Simulation summary

Mg0.875Ag0.125Te [P63mc], random alloy by r²SCAN+rVV10 -> volume per atom 33.1 Å3/atom
spinel Y2MgS4, interstitial Y (Y_{i}) by HSE (remark: further charges may be stable) -> triple donor level (3+/2+) above Ev 2.17 eV, triple donor level (3+/2+) below Ec 0.61 eV, double donor level (2+/+) above Ev 2.51 eV, double donor level (2+/+) below Ec 0.27 eV
cassiterite (tin dioxide), H–vacancy complex (H_{i}–V_{Sn}) by HSE (remark: v_Sn–H_i(+1) can rearrange into a lower defect; the host may rearrange around v_Sn–H_i(+1); the host may rearrange around v_Sn–H_i(0); v_Sn–H_i can rearrange into a lower defect) -> donor level (+/0) above Ev 1.37 eV, donor level (+/0) below Ec 1.47 eV
Sc2SbSe(100) surface [Pnma], outermost layer Sb (out of SbSe), subsurface Sc, Sc, Se (out of SbSe), SbSe, Sc, Sc, Sc, Sc, SbSe and SbSe by r²SCAN -> surface relaxation Δz of the outer Sb atoms (relative to the slab center, outward positive) -0.13 Å
BaMg3TiN4 [Cm], Li replacing Mg (Li_{Mg}), Wyck. 2a, frac. coords. 0.18 0 0.56, most defect-favoring growth limit by r²SCAN with HSE06 band edges -> formation energy ΔEf with the Fermi level at the center of the bandgap 0.75 eV
silicon carbide (SiC) [P63mc], neutral C vacancy (V_{C}), carbon-rich environment, lattice site 2b: x/a = 1/3, y/b = 2/3, z/c = 0.36 by r²SCAN (remark: may be in an excited spin state) -> formation energy without structural relaxation 5.18 eV
double perovskite Sr2SmSbO6, Pm replacing Sm (Pm_{Sm}), in the growth environment that most promotes this defect by r²SCAN with HSE06 band edges (remark: further charges may be stable) -> formation energy ΔEf with the Fermi level at the center of the bandgap -0.10 eV
beta-SbO2 [C2/c], (11-1) surface, ending in O (out of SbO) over Sb (out of SbO) and O, from the bulk band edges by r²SCAN -> conduction band minimum below the vacuum level 3.64 eV